crystal; symmetry; case; method; remark; result
orthorhombic Ti2Si3; Fmmm; point defect Zr_Ti (11-fold site), 1-in-12 replacement; HSE; -; density of states N(E) averaged over approximately E_F ± 0.4 eV 0.241 states/eV per atom
IrPd3; I4/mmm; neutral Pd vacancy (site 1 of 2), 32-atom cell; HISS; -; density of states N(E) averaged over approximately E_F ± 0.4 eV 0.796 states/eV per atom
AlZr3C2 MAX phase; P6_3/mmc; point defect La_Zr (6-fold site), 1-in-24 replacement; r²SCAN; -; density of states N(E) averaged over approximately E_F ± 0.4 eV 0.275 states/eV per atom
orthorhombic Al4Pt2TaTi; Pmm2; -; vdW-DF2; -; density of states N(E) averaged over approximately E_F ± 0.4 eV 0.670 states/eV per atom
tetragonal Al3Cu2Ru; P4/mmm; neutral point defect V_Ru, periodic cell with 24 atoms; r²SCAN+SOC; doubtful; density of states N(E) averaged over approximately E_F ± 0.4 eV 0.269 states/eV per atom
1T-titanium diselenide; -; point defect Mn_Ti, 1-in-9 replacement; mBEEF; -; "density of states N(E) averaged over approximately E_F ± 0.4 eV 0.283 states/eV per atom; electron spin polarization in an energy window around E_F 14.74 %; total spin moment m_s of the cell 3.065 μ_B; largest atomic spin magnetic moment 3.337 μ_B"
orthorhombic ordered Si0.5Ge0.125Sn0.375; Cmm2; neutral point defect V_Sn (next to 2 Si and 2 Sn), periodic cell with 32 atoms; HSE03; -; density of states N(E) averaged over approximately E_F ± 0.4 eV 0.184 states/eV per atom
Nb4FeP; P4/mcc; neutral P-on-Fe antisite, 24-atom cell; AM05; -; density of states N(E) averaged over approximately E_F ± 0.4 eV 0.897 states/eV per atom
tetragonal GaCo2Fe; P4/mmm; neutral point defect Fe_Co, periodic cell with 32 atoms; GGA-PBEsol; -; "density of states N(E) averaged over approximately E_F ± 0.4 eV 0.654 states/eV per atom; electron spin polarization in an energy window around E_F -13.51 %; total spin moment m_s of the cell 38.61 μ_B; largest atomic spin magnetic moment 2.756 μ_B"
rhombohedral Al3Pd3PtGe; R3; point defect Cu_Pd, 1-in-12 replacement; HSE; -; density of states N(E) averaged over approximately E_F ± 0.4 eV 0.239 states/eV per atom
orthorhombic AlCuPtRu; Pmmm; -; BEEF-vdW; -; density of states N(E) averaged over approximately E_F ± 0.4 eV 0.777 states/eV per atom
monoclinic YLa5As6; C2/m; -; AM05; -; density of states N(E) averaged over approximately E_F ± 0.4 eV 0.163 states/eV per atom
Ta6Nb2CN3; P2/m; neutral N vacancy (site 1 of 3), 24-atom cell; GGA-PBEsol; -; density of states N(E) averaged over approximately E_F ± 0.4 eV 0.526 states/eV per atom
monoclinic PtIrGe2; P2_1/m; neutral point defect V_Pt, periodic cell with 32 atoms; HSE; -; density of states N(E) averaged over approximately E_F ± 0.4 eV 0.158 states/eV per atom
rhombohedral Ru2Ti5C3; R-3m; neutral point defect B_i, periodic cell with 40 atoms; SCAN+rVV10; -; density of states N(E) averaged over approximately E_F ± 0.4 eV 0.499 states/eV per atom
trigonal Zr5Ge3O; P-31m; point defect Hf_Zr (8-fold site), 1-in-30 replacement; SCAN; -; density of states N(E) averaged over approximately E_F ± 0.4 eV 0.409 states/eV per atom
trigonal PtSSe; P3m1; -; r²SCAN; -; density of states N(E) averaged over approximately E_F ± 0.4 eV 0.077 states/eV per atom
Ti2IrRhCo2Al2; P-4m2; Nb substituting for Ti, 1 in 8; GGA-PBEsol; -; "density of states N(E) averaged over approximately E_F ± 0.4 eV 0.612 states/eV per atom; electron spin polarization in an energy window around E_F 26.12 %; total spin moment m_s of the cell 8.337 μ_B; largest atomic spin magnetic moment 0.998 μ_B"
monoclinic NiPd3Zr3As4; Pm; neutral point defect Ni_Zr (next to 5 As, 1 Ni and 4 Pd), periodic cell with 33 atoms; HSE; -; density of states N(E) averaged over approximately E_F ± 0.4 eV 0.284 states/eV per atom
Pt2Si; P-62m; -; sX-LDA; -; density of states N(E) averaged over approximately E_F ± 0.4 eV 0.173 states/eV per atom
hexagonal TaTi3C2; P6_3/mmc; point defect F_C, 1-in-16 replacement; r²SCAN; -; density of states N(E) averaged over approximately E_F ± 0.4 eV 0.605 states/eV per atom
trigonal PtNi6Ge4; P3m1; -; r²SCAN; -; density of states N(E) averaged over approximately E_F ± 0.4 eV 0.557 states/eV per atom
MgSc4Ag5; P4/mmm; Y substituting for Sc (site 2 of 2), 1 in 16; GGA-PBEsol; -; density of states N(E) averaged over approximately E_F ± 0.4 eV 0.862 states/eV per atom
rhombohedral Ni2PdPt; R-3m; -; N12; -; "density of states N(E) averaged over approximately E_F ± 0.4 eV 1.555 states/eV per atom; electron spin polarization in an energy window around E_F -39.68 %; largest atomic spin magnetic moment 0.647 μ_B"